First-principles data

Compound	Case	Method	Remark	Harmonic frequency [cm-1]
pristine Si(001)(2×1)	band of the skeletal bend at C bonded to four Si (mixed with the C-Si stretch of SiH3 bonded to C; one mode per cell) at the reacting site after the step SiH4(g) → SiH3* + H* (at the two atoms of one dimer (bare Si and bare C)), 2.4 nm² per periodic cell	rev-vdW-DF2	the product may have lower forms	723